First-principles data

We ran PBE0 on orthorhombic calcium hafnium nitride (CaHf₄N₆) [No. 63] (remark: without LO-TO splitting) and found that its ω_max(Γ) is 870 cm⁻¹.
When Na2PdC2 [P-3m1] is calculated with HSE06, with r²SCAN's spin-orbit correction, the computed photodiode band gap is 1.42 eV.
We ran r2SCAN meta-GGA on the (310) surface of orthorhombic magnesium zinc sulfide (MgZn₂S₃) [No. 36] and found that its surface formation energy is 0.54 J m⁻².
We ran r2SCAN meta-GGA on tetragonal yttrium nickel antimonide (Y₅Ni₂Sb) [No. 140] and found that its net spin moment is 0.00 Bohr magnetons per atom.
We ran r2SCAN meta-GGA on trigonal ordered Hf₀.₃₇₅Zr₀.₆₂₅N [No. 164] and found that its G-modulus is 185 GPa and its Young's modulus E is 450 GPa.
When rhombohedral zinc gallium selenide (Zn₃Ga₂Se₆) [No. 146] is calculated with r2SCAN meta-GGA, the κ_lat along the a axis at room temperature from the phonon Boltzmann equation in r2SCAN is 5.74 W m⁻¹ K⁻¹, the phonon thermal conductivity along b at room temperature from r²SCAN Boltzmann transport calculations is 5.74 W m⁻¹ K⁻¹, the lattice contribution to the c-axis thermal conductivity at room temperature from Boltzmann transport theory at the r2SCAN level is 6.78 W m⁻¹ K⁻¹, the mean free path above which phonons carry half of the heat at room temperature (Boltzmann transport, r²SCAN) is 128.6 nm, the mean κ_lat at room temperature with no phonon–isotope scattering (r2SCAN phonon BTE) is 6.19 W m⁻¹ K⁻¹ and the Γ_4ph/Γ_total of heat-carrying phonons at room temperature (r2SCAN, BTE) is 7.7 %.
We ran HSE06 hybrid DFT on monoclinic Ag₂HgGeS₄ [No. 7] and found that its computed band gap is 1.58 eV.
When Dy3Pd2Ge3 [Cmcm] is calculated with r2SCAN meta-GGA, the K0 is 101 GPa.
When tetragonal intermetallic Ni₅Pd₄ [No. 139] is calculated with Meep, on r²SCAN, the dense-line contrast of the mask is 93.8 % and the best focus (BF) difference between two pitches on the photomask is 13.3 nm.
We ran r²SCANh on wurtsalt ZnZrN₂ and found that its heat of formation is -1.15 eV atom⁻¹.
We ran r2SCAN meta-GGA on tetragonal intermetallic Rh₂TiSn [No. 139] and found that its net spin moment is 0.00 Bohr magnetons per atom.
We ran the Bethe-Salpeter equation for an X-ray absorption spectrum (on r²SCAN's bands) on monoclinic K₃Ca(HPO₄)(PO₄) [No. 8] and found that its BSE absorption cross-section at the first O K-edge peak is 2.75 Mb.
We ran the Bethe-Salpeter equation for an X-ray absorption spectrum (on r²SCAN's bands) on CdCN2 [R-3m] and found that its BSE absorption cross-section at the first C K-edge peak is 12.3 Mb.
We ran r2SCAN meta-GGA on Ta4BS5 [C2/m] and found that its heat of formation is -1.15 eV atom⁻¹.
When Ni2BiTe [P-6m2] is calculated with r²SCAN+rVV10, for the best-conducting or the mean polarisation (remark: above a zero of ε1 at 7.30 eV that is too damped to count), the Epl of the lowest plasmon mode (best-conducting or average polarization) is 17.02 eV.
When monoclinic Sc₅AsTe₅ [No. 12] is calculated with r2SCAN meta-GGA, the net spin moment is 0.00 Bohr magnetons per atom.
When orthorhombic intermetallic BaPdIn₃ [No. 63] is calculated with r²SCAN+rVV10, the calculated density is 7.33 g cm⁻³, the formation energy with respect to competing phases is 6 meV per atom, the E_coh is 3.54 eV atom⁻¹ and the density of states at the Fermi level is 0.35 per eV per atom.
We ran r2SCAN meta-GGA on rhombohedral lithium osmium fluoride (LiOsF₆) [No. 148] and found that its calculated density is 5.16 g cm⁻³, its formation energy with respect to competing phases is -122 meV per atom and its E_coh is 4.24 eV atom⁻¹.
When rhombohedral La₅Se₄I (0001) [No. 166] is calculated with r2SCAN meta-GGA, the WF is 3.44 eV.
We ran r²SCAN+rVV10 on monoclinic thallium indium telluride (TlInTe) [No. 14] and found that its heat of formation is -0.30 eV atom⁻¹.
We ran Boltzmann equation in the hybrid HSE06 on inverse spinel Mg2SnO4 [Imma] and found that its coherence fraction κC/κL at room temperature (HSE06, BTE) is 1.67 %, its ratio of the largest to the smallest principal lattice thermal conductivity at room temperature calculated with the HSE06 hybrid functional is 1.43, its lowest principal lattice thermal conductivity κ_lat at room temperature with the HSE06 hybrid functional is 19.72 W m⁻¹ K⁻¹, its mean phonon Γ/ω (HSE06, 300 K) is 0.9 % and its average lattice thermal conductivity at room temperature from the Boltzmann transport equation (HSE06) is 22.80 W m⁻¹ K⁻¹.
We ran r²SCAN+rVV10 on the (110) surface of Cs2Rb2O [Pbam] and found that its surface formation energy is 0.13 J m⁻².
When NH4CdCl3-type rubidium tin iodide is calculated with a photodiode's simulation (drift-diffusion, with HSE06's gap and AMSET on r²SCAN's bands), the product of 3 dB bandwidth and QE is 0.00 GHz and the QE (λ = 670 nm) is 0.00 %.
When Nd3GaO6 [Cmc21] is calculated with r2SCAN meta-GGA, the high-frequency dielectric constant ε∞ (r2SCAN) is 4.00.